| formula | symmetry | system | method | remark | bulk modulus K [GPa] |
|---|---|---|---|---|---|
| PtAg2Sn4 | C2/m | - | PET-OMat-S (machine-learned potential) | - | 66 |
| TaFeIrNi | Pmmm | - | DFT-LDA | - | 276 |
| HfTa3 | Fm-3m | - | DFT-LDA | - | 187 |
| TiMnIr6 | P-6m2 | - | r2SCAN meta-GGA | - | 288 |
| Rh2GeAs | Pmc2_1 | - | MACE-MPA-0 (machine-learned potential) | - | 155 |
| AgAlSTe | P1 | P1 atomic arrangement with 58% mixed pairs | SevenNet-l3i5 (machine-learned potential) | - | 46 |
| Co2SiGe | P2_1 | - | r2SCAN meta-GGA | - | 208 |
| NbCo4Al3 | P4/mmm | - | MACE-MPA-0 (machine-learned potential) | - | 189 |
| Rb2CaZn2S4 | C2/m | - | DFT (PBEsol) | - | 33 |
| Mg5Ni6Al | Immm | - | DFT (PBEsol) | - | 104 |
| In3BAs4 | Cm | - | DFT (PBEsol) | - | 66 |
| Hf3Ti2In3 | Immm | - | DFT (PBEsol) | - | 113 |
| Mg2NiCd | Fm-3m | on the lattice of Mg2NiCu | DFT-LDA | - | 153 |
| SrCa3SiGe | Cm | - | MACE-MPA-0+D3(BJ) (machine-learned potential) | - | 39 |
| CdTaNi2 | P4/mmm | - | SevenNet-l3i5 (machine-learned potential) | - | 122 |
| GaBP2 | P-4m2 | same cell size and shape as GaBAs2 | r2SCAN meta-GGA | - | 62 |
| PdAg | P21/m | on the lattice of AuAg | EAM (force field) | - | 89 |
| Hf3PdCu2Zn3 | P-62m | - | MACE-MPA-0 (machine-learned potential) | - | 115 |
| Zr3PtNiAgAl3 | P-6 | - | MACE-MPA-0 (machine-learned potential) | - | 127 |
| Ca2FeO3Br | P4/nmm | - | r2SCAN+D3(BJ) | not the ground state | 55 |
| Rb4CdZnSn2 | C2/m | - | DFT (PBEsol) | - | 14 |
| SrNiGa6 | P4/mmm | - | r2SCAN meta-GGA | - | 76 |
| Nb4Mo3Ru2 | P-3m1 | - | PET-OMat-S (machine-learned potential) | - | 225 |
| ScPtCoCu | Pmmm | - | PET-OMat-S (machine-learned potential) | - | 146 |